## 3-layer stack of BN in Ab Ba Ab stacking, sites lettered from the bottom, anions in capitals
optB86b-vdW results
remark: not checked against measurements
van der Waals gap between the facing atomic planes of layers 1 and 2 from the bottom: 3.272 Å
van der Waals gap between the facing atomic planes of layers 2 and 3 from the bottom: 3.272 Å

## coincidence interface of RuAl(110) with Ta-terminated WC-type TaN(0001), matched at 6:10 surface cells, rotated by 24.7°, TaN strained by 1.6% and -0.5%
r²SCAN results
remark: this method missed its lab check; an idealized interface
work of adhesion: 5.07 J/m2